DFT results

According to DFT-PBEsol, Mnᵢ in 4H-silicon carbide in P6₃mc, no. 186 (4H structure, net charge +1) has an on-site IFC of Mn (softest axis) of 20.1 eV/Å², an on-site force constant of Mn along the intermediate principal axis of 30.0 eV/Å² and an on-site force constant of Mn along the stiffest direction of 30.0 eV/Å².

At the DFT-PBEsol level, Mn_Si in zinc-blende GeSi (chemically ordered model, uncharged defect, 3 unpaired e⁻) (remark: rough, as its electronic state depends on the k-points) shows an on-site IFC of Mn (softest axis) of 9.1 eV/Å², an on-site force constant of Mn along the intermediate principal axis of 9.1 eV/Å² and an on-site force constant of Mn along the stiffest direction of 10.6 eV/Å².